Simulation summary

* trimolybdenum silicide [Pm-3n], one N atom captured by the Mo monovacancy: r2SCAN+rVV10 on rescaled r2SCAN geometries (remark: not checked against measurements) log₁₀ c_v for 50% N trapping at 100 °C (c_v in vacancies per host atom) -25.5, log₁₀ c_v for 50% N trapping at 400 °C (c_v in vacancies per host atom) -14.3, log₁₀ c_v for 50% N trapping at 800 °C (c_v in vacancies per host atom) -9.2
* RuTi intermetallic [Pm-3m], one N atom captured by the Ru monovacancy: DFT (r2SCAN) (remark: not checked against measurements) log₁₀ c_v for 50% N trapping at 100 °C (c_v in vacancies per host atom) -23.7, log₁₀ c_v for 50% N trapping at 400 °C (c_v in vacancies per host atom) -13.3, log₁₀ c_v for 50% N trapping at 800 °C (c_v in vacancies per host atom) -8.5
* cobalt monosilicide [P213], one N atom captured by the Co monovacancy: RPBE on rescaled r2SCAN geometries (remark: not checked against measurements) log₁₀ c_v for 50% N trapping at 100 °C (c_v in vacancies per host atom) -10.5, log₁₀ c_v for 50% N trapping at 400 °C (c_v in vacancies per host atom) -6.0, log₁₀ c_v for 50% N trapping at 800 °C (c_v in vacancies per host atom) -3.9